With r²SCAN+rVV10, we obtain for monoclinic La4Bi2TeSe (P2/m, No. 10) (remark: metallic, and in good metals electrons carry most of the heat) a bulk-to-shear modulus ratio of 1.84, a longitudinal elastic wave velocity (vl) of 3.74 km s⁻¹, a shear-wave speed cs of 2.10 km s⁻¹, an average sound velocity of 2.34 km s⁻¹, a Debye temperature θD of 216 K and a minimum lattice thermal conductivity of 0.42 W m-1 K-1.

Calculations on monoclinic C15H9ClO (P21, No. 4) with r²SCAN+rVV10 yield an elastic stiffness constant C11 of 16.3 GPa, an elastic stiffness constant C12 of 7.6 GPa, an elastic stiffness constant C13 of 8.1 GPa, an elastic stiffness constant C22 of 27.1 GPa, an elastic stiffness constant C23 of 15.2 GPa and an elastic stiffness constant C33 of 19.1 GPa.